Computed values

With MACE-MPA-0 (machine-learned potential), we obtain for Bi2InZr2Hf4 (Amm2, no. 38) an energy of formation of -0.14 eV per atom. Calculations on Ti2ZrHfS4Se4 (C2/m, no. 12) with r²SCAN+rVV10 (remark: doubtful: it includes the strain energy of another functional's geometry) yield an energy of formation of -1.52 eV per atom.